Computed values

According to GFN1-xTB (tight binding), arsenic on the sulfur site (As_S) (site 3 of 3) in monoclinic ordered TiPtS₁.₅Se₂.₅ (Pm, no. 6) (substituted fraction x = 1/6) has a density of states within about 0.4 eV of the Fermi level of 1.148 states/eV per atom.
According to HSE06 hybrid DFT, Tl substituting for In (11-fold site) in Pd2In3 (P-3m1) (1 in 27) has a density of states within about 0.4 eV of the Fermi level of 0.226 states/eV per atom.
According to GGA-PBEsol, gallium on the aluminum site (Ga_Al) in tetragonal CrMn₂Al (P4/mmm, no. 123) (Ga doping level: 12.5%) has a density of states within about 0.4 eV of the Fermi level of 0.909 states/eV per atom, a spin polarisation near the Fermi level of -41.26 %, a net spin moment of the cell of 6.588 μB and a largest spin moment on one atom of 0.720 μB.
At the HSE06 hybrid DFT level, tetragonal TiAl₂ (I4₁/amd, no. 141) shows a density of states within about 0.4 eV of the Fermi level of 0.323 states/eV per atom.
At the HSE06 hybrid DFT level, a neutral Y vacancy in Y12Ni6Sn (Im-3) (38-atom cell) shows a density of states within about 0.4 eV of the Fermi level of 0.648 states/eV per atom.
At the r2SCAN meta-GGA level, orthorhombic Pb₂CuO₃ (Immm, no. 71) shows a density of states within about 0.4 eV of the Fermi level of 0.156 states/eV per atom.
At the SG4 level, triclinic ordered Hf₀.₅Ti₀.₅Te₃ (P1, no. 1) shows a density of states within about 0.4 eV of the Fermi level of 0.392 states/eV per atom.
According to r2SCAN meta-GGA, a neutral germanium antisite on the silicon site (Ge_Si) (next to 6 Ni and 3 Pt) in monoclinic Pt₃Ni₅GeSi₃ (Pm, no. 6) (24-atom host supercell) has a density of states within about 0.4 eV of the Fermi level of 0.229 states/eV per atom.
At the rVV10 level, a neutral tantalum antisite on the selenium site (Ta_Se) (next to 1 Sn and 2 Ta) in monoclinic HfTa₂SnSe₈ (P2/m, no. 10) (36-atom host supercell) shows a density of states within about 0.4 eV of the Fermi level of 0.294 states/eV per atom.
At the TM level, Fe9CoPt2 (P4/mmm) shows a density of states within about 0.4 eV of the Fermi level of 0.680 states/eV per atom, a spin polarisation near the Fermi level of -44.27 % and a largest spin moment on one atom of 2.820 μB.
According to DFT-LDA, hexagonal RuCoNi₂ (P6̄m2, no. 187) has a density of states within about 0.4 eV of the Fermi level of 1.381 states/eV per atom, a spin polarisation near the Fermi level of -28.76 % and a largest spin moment on one atom of 1.691 μB.
According to r2SCAN meta-GGA, Cd substituting for In (site 2 of 4) in Ba2In5Ga3 (C222) (1 in 15) has a density of states within about 0.4 eV of the Fermi level of 0.277 states/eV per atom.